DFT results

formula  theory  remark  reaction energy at infinite separation of the adsorbed species [eV]
splitting of chemisorbed TiF$_{3}$ into adsorbed TiF$_{2}$ and a fluorine adatom on Si-terminated C54-type TiSi$_{2}$(111)  r2SCAN+rVV10//rev-vdW-DF2  this method puts whole depositions too far uphill  0.32
the reaction Al(C2H5)2Cl* → Al(C2H5)2* + Cl* on Al/Rh-terminated RhAl(110)  optB88-vdW//rev-vdW-DF2  this method puts whole depositions too far uphill  0.14